## ligand-exchange pathway from Al(CH3)2Cl + Si2H6 to AlH(CH3)2 + SiH3SiH2Cl in the gas phase
CCSD(T)//ωB97X-D3(BJ) results
remark: not checked against measurements
H(products) − H(reactants) at 298 K: 89.4 kJ mol⁻¹

## Ge4 Lu3 (Cmcm), relaxed using the r2SCAN functional, a the shortest axis and c the longest
LAK + Boltzmann transport with a constant relaxation time results
remark: the same calculation in r2SCAN missed its lab check on Hall coefficients for a constant mean free path
ordinary Hall effect (OHE) coefficient in a weak a-axis magnetic field at 295 K (negative for electrons): 5.27 ×10⁻¹⁰ m³/C
ordinary low-field Hall coefficient R_H for B ∥ b at 295 K (negative for electrons): 10.3 ×10⁻¹⁰ m³/C
low-field ordinary Hall coefficient R_H at 295 K for B ∥ c: 8.52 ×10⁻¹⁰ m³/C
orientationally averaged weak-field ordinary Hall coefficient at 295 K: 8.02 ×10⁻¹⁰ m³/C

## wurtzite AlN (P63mc), interstitial B
DD-RSH-CAM results
remark: a lower state may be missing; this method missed its lab check
trap level E_t − E_v (2-/3-): 5.97 eV
trap depth E_c − E_t (2-/3-): 0.43 eV

## free pair of neutral germanium and indium atoms, pair energy minus the sum of the isolated-atom energies, lowest state found
scalar-relativistic CCSD(T) results
remark: not checked against measurements
V(r = 0.8 Å): 461.5 eV
V(r = 0.9 Å): 286.6 eV
V(r = 1 Å): 176.3 eV
V(r = 1.1 Å): 109.3 eV
V(r = 1.2 Å): 68.79 eV
V(r = 1.3 Å): 43.90 eV

## O2 Si1 (P3_121), low-quartz structure, shear plane (10-11), shear direction [-12-10], all other stresses zero
r²SCAN results
remark: the indices depend on the axes' setting, which may be turned 180° about c from the usual one
ΔV/V_0 at shear strain γ = 36.4%: -9.4 %
ΔV/V_0 at shear strain γ = 38.5%: -10.0 %
ΔV/V_0 at shear strain γ = 42%: -13.3 %

## otherwise clean Si(001)-2×1, reaction CH3* + H* → CH4(g) (recombinative desorption) at neighbouring atoms of two dimers in one row (Si-CH3 and Ge-H), 2.36 nm² cell
r2SCAN+rVV10 results
remark: not checked against measurements
ΔE to the non-interacting products (reaction energy): 1.32 eV
energy change of reaction up to the adsorbed products: 1.15 eV
desorption energy E_des (gaseous product): 0.16 eV

## W, substitutional Rh atom
r²SCAN results
remark: the same calculation in PBEsol missed its lab check
Ω_rel: -1.6 Å3
strain derivative of the formation energy under tensile biaxial strain in the (110) plane: 38 meV/%
formation energy change per unit tensile strain under [100] uniaxial stress: 15 meV/%

## Cu_4 cluster on the clean InP(110) surface, not reacted with the substrate
HSE06+D3(BJ)//r2SCAN+rVV10 results
remark: the same calculation in r2SCAN+rVV10 missed its lab check; an atom lies within the surface; rests on an intact structure that is metastable against reacting with the surface
energy of the heaped or upright form less the flat-lying form: -0.52 eV

## low-density a-InGaZnO4 model with ρ = 5.53 g·cm⁻³, O atom (bonded to 2 In, 1 Ga and 1 Zn at 1.98 to 2.30 Å), defect-free quenched configuration #7
LAK on r2SCAN geometries results
remark: such values missed their lab check; a learned potential made the glass
¹⁷O quadrupole coupling C_Q (eQV_zz/h): 2.91 MHz

## gas-phase OH⁺ formation via e⁻ + CO(OH)2 → HOCO + OH⁺ + 2e⁻, parent molecule: carbonic acid
r2SCAN-D4//ωB97X-D3(BJ) results
thermodynamic threshold energy at 0 K: 17.63 eV

## In-Ga-Zn oxide (amorphous, 1:1:2 metal atomic ratio), O atom (neighbours Zn at 1.96 Å (which has 4 O), In at 2.17 Å (4 O), In at 2.18 Å (6 O), In at 2.22 Å (5 O); 2.86 Å from the defect) at an O vacancy holding one H (charge +1; as H on metal; the missing O was bonded to 2 In and 2 Zn; nearest metals Zn at 1.9 Å, In at 2.1 Å, In at 2.5 Å, Zn at 3.0 Å and Ga at 3.4 Å)
HSE06 ΔSCF on r2SCAN geometries results
remark: not checked against measurements; a learned potential made the glass; without the cell's charged background, about 0.2 eV higher per unit of positive charge
O 1s chemical shift in binding energy, referenced to the average of all O sites in the defect-free film: 0.44 eV

## dissociative electron attachment to gas-phase AsOBr yielding AsBr⁻ + O
r2SCAN-D4//ωB97X-D3(BJ) results
remark: not checked against measurements
thermodynamic threshold energy at 0 K: 3.85 eV

## clean (111) facet of Cu, reaction AlMe2(OiPr) → AlMe(OiPr)* + Me* (AlMe2(OiPr) = isopropoxodimethylaluminium) at a full inhibitor layer of acetylacetone (enol) (bound by Hacac → C5H7O2* + ½ H2; 2.7 per nm²), slab cell with a surface area of 1.48 nm²
optB88-vdW//r2SCAN+rVV10 results
remark: not checked against measurements; the inhibitors move aside, over an unknown barrier; the top may be a constrained point on the way into the layer
apparent activation energy relative to the separated reactants: -0.35 eV
change in transition-state energy due to the inhibitor (inhibited − uninhibited, most favorable site on each): 0.44 eV

## clean Ge(001)-(2×1), reaction AsH3(g) → AsH2* + H* (dissociative adsorption; AsH2 goes to the Ge atom and H to the Sn atom) at the two atoms of one dimer (bare Ge and bare Sn), lateral cell area of 2.56 nm²
RPBE//r2SCAN+rVV10 results
remark: not checked against measurements
adsorption energy prior to reaction, negative for binding: -0.21 eV
reaction energy from separated reactants to product: -0.63 eV

## bare Ru(0001), reaction Ru(EtCp)(NC4H4) → Ru(EtCp)* + NC4H4* (Ru(EtCp)(NC4H4) = (ethylcyclopentadienyl)(pyrrolyl)ruthenium), 1.01 nm² cell
optB88-vdW//r2SCAN+rVV10 results
remark: not checked against measurements
ΔE_rxn (separated reactants → adsorbed products): -3.54 eV

## Yb-substituted polar orthorhombic ZrO2 with Yb on 12.5% of cation sites and 3.12% of the O sites vacant to compensate it, cell and ions relaxed to zero stress, single Zr28Yb4O62 SQS cell
r2SCAN+rVV10 results
Q_Bader(Yb), mean: 2.22 e
Q_Bader(Zr), mean: 2.68 e
Q_Bader(O), mean: -1.35 e

## a-HfO2 (6.7 OH/nm²), reaction [C5H7O2]* + HfCp2Me2 → Me* + [C5H7O2]Hf(C5H5)2Me* (HfCp2Me2 = bis(cyclopentadienyl)dimethylhafnium) at a full inhibitor layer of acetylacetone (enol) (bound by Hacac + OH* → C5H7O2* + H2O; 3.3 per nm²), surface cell area 1.19 nm², p = 10 Pa
transition-state theory on HSE06-D3(BJ)//r2SCAN+rVV10 results
remark: not checked against measurements; a higher saddle may lie on the way; a product has no bond to the surface, and might desorb; an unconfirmed saddle; one patch of a glass that a learned potential made; the product can fall back, so it assumes a further step that takes 1 s; with estimated vibrations
lg(r_net / s⁻¹) per site, competing pathways excluded, T = 150 °C: -17.2
lg(r_net / s⁻¹) per site, competing pathways excluded, T = 250 °C: -14.9
lg(r_net / s⁻¹) per site, competing pathways excluded, T = 350 °C: -14.8

## monolayer MoS2, with one top S in 16 missing, etch step NF3(g) → F (on 2 Mo) + NF2 (near the surface, with no covalent bond to it) (NF3 breaking its N-F bond), 1.40 nm² slab model
HSE06-D3(BJ)//r2SCAN+rVV10 results
remark: not checked against measurements
pre-reaction adsorption energy (negative = favorable): -0.17 eV

## bare TiN(100), reaction [C2H6N]* + Ru(chd)(CO)3 → [C2H6N]Ru(chd)(CO)2* + CO (Ru(chd)(CO)3 = tricarbonyl(1,3-cyclohexadiene)ruthenium) at a full inhibitor layer of bis(dimethylamino)dimethylsilane (bound by SiMe2(NMe2)2 → SiC4H12N* + C2H6N*; 1.1 per nm²), 1.78 nm² cell
r2SCAN+rVV10 results
remark: not checked against measurements; a spectator ligand has slipped on or left its metal; from a constrained structure, not a true saddle; its electronic state is in doubt; the true top may be higher
apparent activation energy relative to the separated reactants: 1.45 eV
activation barrier from the adsorbed state: 2.42 eV

## gas-phase reaction CH3CH(OH)CH2NCH2 → CH2CHCH2NCH2 + H2O
ωB97M-V//PBE0-D3(BJ) results
remark: this method missed its lab check on main-group barriers
activation enthalpy ΔH‡ at 298 K, one step: 271.6 kJ mol⁻¹

## La1 Ni1 (Cmcm), r2SCAN-relaxed structure, a < c < b
HSE06 + Boltzmann transport with a constant relaxation time results
remark: the same calculation in r2SCAN missed its lab check on Hall coefficients for a constant mean free path; so anisotropic that a polycrystal's value can lie far from the mean
ordinary Hall effect (OHE) coefficient in a weak a-axis magnetic field at 295 K (negative for electrons): -2.69 ×10⁻¹⁰ m³/C
ordinary low-field Hall coefficient R_H for B ∥ b at 295 K (negative for electrons): 0.132 ×10⁻¹⁰ m³/C
low-field ordinary Hall coefficient R_H at 295 K for B ∥ c: -1.06 ×10⁻¹⁰ m³/C
orientationally averaged weak-field ordinary Hall coefficient at 295 K: -1.21 ×10⁻¹⁰ m³/C

## reaction MoCl* → Mo* + Cl* on Si-terminated tetragonal MoSi2(112) precovered with 7.3 Si per nm², lateral cell area: 1.24 nm²
optB88-vdW//rev-vdW-DF2 results
remark: the same calculation in rev-vdW-DF2 missed its lab check on clean surfaces' barriers; the surface itself rearranges; the layer rearranges into a lower form than its reference; the saddle has no imaginary mode on a rigid slab; the layer rearranges into a higher form than its reference, and a lower one may exist; the search may have missed a lower arrangement of the layer; the products may have a lower form, or attract
reverse activation energy relative to the separately adsorbed products: 0.09 eV

## amorphous indium-gallium oxide (1:2 In:Ga), O atom (bonded to 3 Ga; 2.78 Å from the defect) at an O vacancy holding one H (charge +1; as H on metal; the missing O was bonded to 2 In and 2 Ga; nearest metals Ga at 1.8 Å, Ga at 2.2 Å, In at 2.3 Å, In at 2.7 Å and Ga at 3.5 Å)
r²SCAN results
remark: not checked against measurements; a learned potential made the glass; includes a lasting rearrangement of the glass; without the cell's charged background, about 0.2 eV higher per unit of positive charge; with the core hole its sign may differ
initial-state O 1s core-level shift (CLS) from the mean O binding energy in the defect-free film: -0.39 eV
O 1s binding energy shift without final-state effects, relative to the same atom in the absence of the defect: 0.23 eV

## lanthanum-doped tetragonal ZrO2 (space group P42/nmc) with La on 6.25% of its cation sites and compensating vacancies on 1.56% of its O sites, -2% biaxial strain relative to the polar phase's (001) plane, lowest-energy orientation for this phase, one Zr30La2O63 SQS cell
PBEsol results
remark: not checked against measurements; the tetragonal cell is distorted, and is tetragonal only on average
ε_∞ (mean): 5.50